When tetragonal Pm2AuZn (P4/mmm) is calculated with PBEsol, harmonic, the mean force constant of Zn (PBEsol) is 47 N/m.
We ran PBEsol, harmonic on orthorhombic NdZn2 (Imma) and found that its mean force constant of Zn (PBEsol) is 73 N/m.